Calculated properties

crystal, space group, system, functional, volume [Å3/atom]
UPt2Zn4, P42/mnm, -, r2SCAN, 16.9
Ca2Pd5As2, P4/mmm, -, r2SCAN, 18.0
LiRuP, P4/nmm, -, r2SCAN, 15.2
Al48HfGe11O96, C2/m, -, r2SCAN, 9.9
Hf16H, P3m1, ISPIN = 1, r2SCAN, 21.3
LaCu3, R-3m, -, r2SCAN, 16.9
KLaSiO4, Pnma, -, r2SCAN, 16.1
Mg2CrGa3, Cmcm, -, r2SCAN, 17.2
Ag2In2Te3S, C2, -, r2SCAN+rVV10, 30.8
CaAl2Si6O16, P1, -, r2SCAN, 14.1
SrMn2F6, P-31m, -, r2SCAN+U+rVV10, 15.1
GeSiS3, P21/c, -, r2SCAN, 24.6
PrPa2O6, P-3m1, -, r2SCAN, 13.9
Cr2Ta2O11, R-3m, -, r2SCAN+rVV10, 14.0
Sc6GeSe5, C2/m, -, r2SCAN+rVV10, 20.3
NbPt2Zn, I4/mmm, -, r2SCAN, 15.4